Computed values

triclinic ordered CsBeBr1.5Cl1.5 in P1 was studied in PBEsol, where its V/N equals 31.0 A^3/atom.

cubic Rh6Sm2BC in Fm-3m was studied in PBEsol+U (remark: doubtful: the cells may be in different spin or electronic states, so their differences needn't come from the stated change), where its net magnetic moment μ equals 1.02 Bohr magnetons per atom.

Within GAM, tetragonal Sr2Si3Al5 in P-4m2 (remark: doubtful: it relaxed to a cell whose proportions differ from the given one's by over 8%) is found to have a V/N of 19.1 A^3/atom.

Within HISS, hexagonal iron germanide in P6/mmm (+1.5% biaxial strain in the (10-10) plane) is found to have an electronic DOS in a window of about ±0.2 eV centered on the Fermi energy of 0.256 states/eV per atom, a spin polarization around the Fermi energy of 11.37 %, a highest spin moment of any atom of 2.984 μB, an elastic strain energy of 4.657 meV/atom and a direction-averaged in-plane stress σ_ip (positive for tension) of 3.167 GPa. In the lab, unstrained FeGe (hexagonal, P6/mmm) shows an ordered moment of 1.67 μB (for Fe, 4.2 K).

trigonal Sc6O in P-31m was studied in PBEsol, where its electronic DOS in a window of about ±0.2 eV centered on the Fermi energy equals 1.476 states/eV per atom, its Hill-averaged shear modulus G_H equals 42.21 GPa, its Young's modulus E in the Hill approximation equals 105.9 GPa, its elastic tensor component C11 equals 131.6 GPa, its elastic tensor component C12 equals 48.48 GPa and its elastic tensor component C13 equals 37.89 GPa.

Within PBEsol+D4+SOC, trigonal ThNa2P2 in P-3m1 is found to have a calculated energy band gap of 1.33 eV.

orthorhombic Ga3Rh6ZrHf2 in Immm was studied in AM05 (remark: doubtful: it includes the strain energy of another functional's geometry), where its energy of mixing ΔE_mix (reference states: HfRh2Ga and ZrRh2Ga, both in space group I4/mmm) equals -0.184 meV/atom.

triclinic MoNb4 in P-1 was studied in AM05, where its electronic DOS in a window of about ±0.4 eV centered on the Fermi energy equals 1.120 states/eV per atom.